[B3LYP-D4/C-PCM with 12 explicit outer waters] aqueous [WO2(C2H3O2)2(OH)(H2O)]⁻, octahedral, singlet, ligand bound by 2 carboxyl O; ligand, in any protonation state: acetate: average W–O(carboxyl) bond length = 2.130 angstrom, mean distance from tungsten to its oxo oxygen atoms = 1.746 angstrom, mean bond length ⟨W–OH⟩ = 1.911 angstrom, mean W–O(water) bond distance = 2.255 angstrom, H-bond count with outer waters (solute as donor) = 2, number of hydrogen bonds donated to the solute by outer-shell water molecules = 7